{"formula": "non-crystalline InGaZnO4", "case": "Ga atom (bonded to 5 O; to 6 O without the defect; 2.19 Å from the defect) at an O vacancy (charge +2; the missing O was bonded to 1 In, 2 Ga and 1 Zn; nearest metals Ga at 2.2 Å, Ga at 2.2 Å, In at 2.3 Å, Zn at 2.7 Å and In at 3.3 Å)", "xc": "HSE06 on r2SCAN geometries", "remark": "such values missed their lab check; a learned potential made the glass", "⁷¹Ga NMR quadrupolar coupling parameter C_Q [MHz]": 17.7}